Task: estimate the DFT-LDA result for 1T-PtSe2 [P-3m1].
Answer: D(E) averaged from about 0.2 eV below to about 0.2 eV above EF 0.256 states/eV per atom

Q: What does revTPSS give for orthorhombic Ta3VC4 [Pmmm]?
A: The D(E) averaged from about 0.2 eV below to about 0.2 eV above EF is 0.386 states/eV per atom.

Task: estimate the GGA-PBE result for NbTaSi4 [Amm2].
Answer: D(E) averaged from about 0.2 eV below to about 0.2 eV above EF 0.414 states/eV per atom

Task: estimate the GGA-PBEsol result for RuCoAl [Cmcm] (+2% biaxial strain in the (001) plane).
Answer: D(E) averaged from about 0.2 eV below to about 0.2 eV above EF 0.930 states/eV per atom, spin polarisation near the Fermi level -21.05 %, largest on-site spin moment 1.577 μ_B and direction-averaged in-plane stress σip (positive for tension) 7.297 GPa